Simulation summary

aqueous-phase attack of H2O on the oxide of SiGe (modeled by the Ge(OH)F₂-OSiH₃ cluster) with rupture of the Ge–O bond, 3 additional explicit water molecules, pure water, associative mechanism
functional: r2SCAN-D4/SMD//B3LYP-D4
remark: this method missed its lab check
complexation free energy at 25 °C (reactant complex minus separated reactants): 10.6 kJ/mol
free-energy difference at 25 °C (first intermediate, an adduct, minus separated reactants): -19.7 kJ/mol
ΔG‡(TS2) with respect to the separated reactants for Ge–O bond formation at 25 °C: -2.4 kJ/mol
second-intermediate free energy referenced to the free reactants (adduct, 25 °C): -16.8 kJ/mol
Gibbs free energy of the third intermediate (adduct) relative to the separated reactants at 25 °C: -2.9 kJ/mol
Gibbs free energy of the fourth intermediate (adduct) relative to the separated reactants at 25 °C: 0.2 kJ/mol

HF-mediated Ge–O bond breaking with H₃O⁺ participation in the oxidized-SiGe model compound Ge(OH)₃-OSiH₃ in water, explicit solvation by 3 extra waters, 1 molar etchant in preassociated form, associative channel
functional: ωB97M-V/SMD//B3LYP-D4
remark: this method missed its lab check
complexation free energy at 25 °C (reactant complex minus separated reactants): 25.2 kJ/mol

oxidation of the Si–H bond in the silicon cluster model Si(SiH₃)₃–H by aqueous H₂O₂, single-step oxidation, etchant concentration 1 mol L⁻¹, no added explicit H2O
functional: DLPNO-CCSD(T)/CBS//B3LYP-D4 plus ωB97M-V/SMD solvation
remark: this method missed its lab check
complexation free energy at 25 °C (reactant complex minus separated reactants): 25.7 kJ/mol
relative Gibbs energy of the post-reaction complex (25 °C, separated reactants as zero): -395.2 kJ/mol

the aqueous cleavage of the Si-O bond of Si(OH)F2-OSiH3 (a cluster model of SiO2) by OH⁻, 2 further explicit waters, etchant at 1 mol/L, associative path
functional: ωB97M-V/SMD//B3LYP-D4
remark: this method missed its lab check
complexation free energy at 25 °C (reactant complex minus separated reactants): -47.6 kJ/mol
free energy of TS1 with respect to the isolated reactants at 25 °C (Si–O formation with 2 H transfers): 4.4 kJ/mol
Gibbs free energy of the intermediate (adduct) relative to the separated reactants at 25 °C: -69.2 kJ/mol
Gibbs energy of the Si–O cleavage transition state (TS2) at 25 °C measured from the reactants at infinite separation: -14.9 kJ/mol
relative Gibbs energy of the post-reaction complex (25 °C, separated reactants as zero): -58.4 kJ/mol

the aqueous cleavage of the Si-O bond of Si(C2H5)(CH3)2-OSiH3 (a cluster model of a silylated oxide or low-k film) by HF, 3 further explicit waters, etchant at 1 mol/L, direct path with no adduct
functional: LC-ωPBE-D3(BJ)/SMD//B3LYP-D4
remark: this method missed its lab check
complexation free energy at 25 °C (reactant complex minus separated reactants): 25.7 kJ/mol
ΔG(25 °C) for separated reactants → TS (Si–O cleavage with Si–F formation and 4 H transfers): 109.3 kJ/mol
relative Gibbs energy of the post-reaction complex (25 °C, separated reactants as zero): 23.0 kJ/mol

the aqueous cleavage of the Si-O bond of Si(C(CH3)3)(CH3)2-OSiH3 (a cluster model of a silylated oxide or low-k film) by OH⁻, 3 further explicit waters, etchant at 1 mol/L, associative path
functional: LC-ωPBE-D3(BJ)/SMD//B3LYP-D4
remark: this method missed its lab check
complexation free energy at 25 °C (reactant complex minus separated reactants): 35.3 kJ/mol
ΔG_TS1 relative to the sum of the isolated reactants (Si–O bond making, T = 25 °C): 97.9 kJ/mol
Gibbs free energy of the intermediate (adduct) relative to the separated reactants at 25 °C: 90.4 kJ/mol
Gibbs energy of the Si–O cleavage transition state (TS2) at 25 °C measured from the reactants at infinite separation: 100.5 kJ/mol
relative Gibbs energy of the post-reaction complex (25 °C, separated reactants as zero): 10.7 kJ/mol

Si-Sn bond oxidation in an aqueous medium with H₂O₂ as the oxidizing agent (SiGeSn represented by a SiF₃-SnH₃ cluster), 3 additional explicit water molecules, 1 M etchant, stepwise oxidation
functional: ωB97M-V/C-PCM//B3LYP-D4
remark: this method missed its lab check
complexation free energy at 25 °C (reactant complex minus separated reactants): 29.5 kJ/mol
free-energy difference at 25 °C (first intermediate, an adduct, minus separated reactants): 41.7 kJ/mol
ΔG‡(TS2) with respect to the separated reactants for Si–O bond formation at 25 °C: 68.9 kJ/mol
second-intermediate free energy referenced to the free reactants (adduct, 25 °C): 66.8 kJ/mol
TS3 ΔG relative to infinitely separated reactants, Sn-O bond formation, Si-Sn bond cleavage, O-O bond cleavage and H transfer, 25 °C: 72.1 kJ/mol

aqueous cleavage of the Si-O bond of Si-OH at a corner of the cube Si8O12, whose other corners bear H (a cluster model of SiO2) by F⁻, plus 3 explicit H2O, etchant conc. 1 M, proceeding associatively
functional: LC-ωPBE-D3(BJ)/SMD//B3LYP-D4
remark: this method missed its lab check
complexation free energy at 25 °C (reactant complex minus separated reactants): 22.0 kJ/mol
ΔG_TS1 relative to the sum of the isolated reactants (Si–F bond making, T = 25 °C): 54.1 kJ/mol
Gibbs free energy of the intermediate (adduct) relative to the separated reactants at 25 °C: 30.4 kJ/mol
Gibbs energy of the Si–O cleavage transition state (TS2) at 25 °C measured from the reactants at infinite separation: 120.8 kJ/mol
relative Gibbs energy of the post-reaction complex (25 °C, separated reactants as zero): 100.5 kJ/mol

the aqueous cleavage of the Sc-N bond of Sc(OH)F(H2O)-NHSc(OH)2(H2O) (a cluster model of ScN) by HF with H3O⁺, 3 further explicit waters, etchant at 1 mol/L, its parts already together, a path on which the metal first binds the new group
functional: PBE0-D3(BJ)/SMD//B3LYP-D4
remark: this method missed its lab check; includes the metal's uptake of water; the metal may hold too few waters; forms with a further bridge, which can be much lower, were left out
complexation free energy at 25 °C (reactant complex minus separated reactants): -147.1 kJ/mol
ΔG_TS1 relative to the sum of the isolated reactants (Sc–F bond making, T = 25 °C): -118.6 kJ/mol
Gibbs energy with respect to the infinitely separated reactants of the intermediate with the bond intact and a new group other than water coordinated to the metal at 25 °C: -175.6 kJ/mol
relative Gibbs energy of TS2 (Sc-N cleavage and H transfer, 25 °C, separated reactants = 0): -128.7 kJ/mol
relative Gibbs energy of the post-reaction complex (25 °C, separated reactants as zero): -231.2 kJ/mol

aqueous cleavage of the Si-C bond of SiF3-CH=CH2 (a cluster model of a low-k film, as made or after a plasma) by water, 3 additional explicit water molecules, pure water, associative mechanism
functional: r2SCAN-D4/SMD//B3LYP-D4
remark: this method missed its lab check
complexation free energy at 25 °C (reactant complex minus separated reactants): 26.0 kJ/mol
ΔG_TS1 relative to the sum of the isolated reactants (Si–O bond making, T = 25 °C): 29.8 kJ/mol
free-energy difference at 25 °C (first intermediate, an adduct, minus separated reactants): 15.0 kJ/mol
G_rel of the 2nd TS (H transfer, 25 °C, reference: reactants at infinite separation): 11.9 kJ/mol
second-intermediate free energy referenced to the free reactants (adduct, 25 °C): 13.8 kJ/mol
Gibbs energy of the third transition state relative to the separated reactants (Si-O forms, Si-C breaks and 2 H transfers, 25 °C): 92.9 kJ/mol

Si-H bond scission in SiH₃-H by OH⁻ with N(CH₃)₄⁺ in water, explicit solvation by 3 extra waters, 1 molar etchant in preassociated form, associative channel
functional: ωB97M-V/SMD//B3LYP-D4
remark: this method missed its lab check
complexation free energy at 25 °C (reactant complex minus separated reactants): 20.9 kJ/mol
ΔG_TS1 relative to the sum of the isolated reactants (Si–O bond making, T = 25 °C): 44.2 kJ/mol
free-energy difference at 25 °C (first intermediate, an adduct, minus separated reactants): 33.2 kJ/mol
Gibbs energy of the 2nd intermediate with respect to the infinitely separated reactants at 25 °C (bond ruptured, new group attached to the centre): 35.1 kJ/mol
relative Gibbs energy of the post-reaction complex (25 °C, separated reactants as zero): -63.6 kJ/mol

splitting of Si(CH₃)(NH₂)₂-NHSiH₃ (model cluster for SiCN) at its Si–N bond by the HF₂⁻ anion together with the NH₄⁺ cation in aqueous medium, explicit solvation by 3 extra waters, 1 molar etchant in preassociated form, associative channel
functional: ωB97M-V/C-PCM//B3LYP-D4
remark: this method missed its lab check
complexation free energy at 25 °C (reactant complex minus separated reactants): 26.2 kJ/mol
ΔG_TS1 relative to the sum of the isolated reactants (Si–F bond making, T = 25 °C): 38.7 kJ/mol
free-energy difference at 25 °C (first intermediate, an adduct, minus separated reactants): -20.3 kJ/mol
G_rel of the 2nd TS (H transfer, 25 °C, reference: reactants at infinite separation): -2.5 kJ/mol
second-intermediate free energy referenced to the free reactants (adduct, 25 °C): -20.0 kJ/mol
TS3 free energy referenced to the free reactants (Si-F bond making, 25 °C): 16.3 kJ/mol

aqueous oxidation of the Si-P bond of SiH2(OH)-PH2 (a cluster model of phosphorus-doped silicon) by ClO⁻, 3 additional explicit water molecules, 1 M etchant, stepwise oxidation
functional: LC-ωPBE-D3(BJ)/SMD//B3LYP-D4
remark: this method missed its lab check
complexation free energy at 25 °C (reactant complex minus separated reactants): 16.5 kJ/mol
ΔG_TS1 relative to the sum of the isolated reactants (Si–O bond making, T = 25 °C): 39.3 kJ/mol
Gibbs free energy of the intermediate (adduct) relative to the separated reactants at 25 °C: 28.1 kJ/mol
ΔG of TS2 relative to the separated reactants (P–O formation, Si–P and O–Cl cleavage, 25 °C): 66.3 kJ/mol
relative Gibbs energy of the post-reaction complex (25 °C, separated reactants as zero): -380.2 kJ/mol

breaking of the Si–O bond by aqueous H₃PO₄ plus H₃O⁺ in a Si(NH₂)₂(OH)-OSiH₃ cluster representing silicon oxynitride, explicit solvation by 3 extra waters, 1 molar etchant in preassociated form, associative channel
functional: r2SCAN-D4/SMD//B3LYP-D4
remark: this method missed its lab check
complexation free energy at 25 °C (reactant complex minus separated reactants): -24.1 kJ/mol
G_rel of the Si–O bond-forming, H-transfer transition state TS1 (25 °C, zero at separated reactants): -10.0 kJ/mol
free-energy difference at 25 °C (first intermediate, an adduct, minus separated reactants): -41.2 kJ/mol
G_rel of the 2nd TS (H transfer, 25 °C, reference: reactants at infinite separation): -24.5 kJ/mol
second-intermediate free energy referenced to the free reactants (adduct, 25 °C): -27.8 kJ/mol
free energy of the H-transfer transition state TS3 relative to the isolated reactants at 25 °C: -22.0 kJ/mol

the aqueous cleavage of the Si-O bond of Si(OH)2F-OSiH3 (a cluster model of SiO2) by HF2⁻, 6 further explicit waters, etchant at 1 mol/L, associative path
functional: r2SCAN-D4/SMD//B3LYP-D4
remark: this method missed its lab check
complexation free energy at 25 °C (reactant complex minus separated reactants): 6.8 kJ/mol
ΔG_TS1 relative to the sum of the isolated reactants (Si–F bond making, T = 25 °C): 29.7 kJ/mol
free-energy difference at 25 °C (first intermediate, an adduct, minus separated reactants): 4.0 kJ/mol
second-intermediate free energy referenced to the free reactants (adduct, 25 °C): 22.9 kJ/mol
ΔG‡ for Si-O bond cleavage via TS3 measured from the separated reactants at 25 °C: 25.7 kJ/mol
relative Gibbs energy of the post-reaction complex (25 °C, separated reactants as zero): 4.5 kJ/mol

aqueous cleavage of the Si-H bond of Si(OSiH3)3-H (a cluster model of silicon's native oxide) by HF with acetic acid, explicit solvation by 3 extra waters, 1 molar etchant in preassociated form, associative channel
functional: ωB97M-V/SMD//B3LYP-D4
remark: this method missed its lab check
complexation free energy at 25 °C (reactant complex minus separated reactants): 30.8 kJ/mol